crystal & space group & system & functional & result \\
\hline
Cr2AlB2 & Cmmm & - & PBEsol & volume per atom 9.2 Å³/atom \\
Cu6ZnBi & Pmm2 & (010) in-plane biaxial strain of +1% & r²SCAN & D(E) averaged from about 0.2 eV below to about 0.2 eV above E_F 0.278 states/eV per atom; E_strain 0.717 meV per atom; mean biaxial stress (tension positive) 0.973 GPa \\